Computed values

- m-HfO2, Si(Hf)-N(i) pair, charge 0, spin 1/2, about C1 symmetry, nucleus: O with 1 Si at 1.68 Å and 2 Hf at 2.14 to 2.20 Å, 2.68 Å from the atom with the most spin: PBEsol on HSE06 geometries (remark: this charge is never the stable one) Fermi contact hyperfine coupling a_iso of ¹⁷O -4.10 MHz, ¹⁷O dipolar hyperfine coupling T (A∥ = a_iso + 2T) -2.87 MHz, electric quadrupole interaction constant eQV_zz/h of O-17 -3.42 MHz, spin density integrated over the atom's Voronoi cell 0.017 electrons
- quartz (SiO2) (P3_221, #154), P(Si)-V(O) pair, charge 0, spin 1/2, about C1 symmetry, nucleus: O with 2 Si at 1.62 to 1.64 Å, 1.64 Å from the atom with the most spin: PBEsol on HSE06 geometries Fermi contact hyperfine coupling a_iso of ¹⁷O -42.5 MHz, ¹⁷O dipolar hyperfine coupling T (A∥ = a_iso + 2T) -3.07 MHz, electric quadrupole interaction constant eQV_zz/h of O-17 -5.42 MHz, spin density integrated over the atom's Voronoi cell 0.023 electrons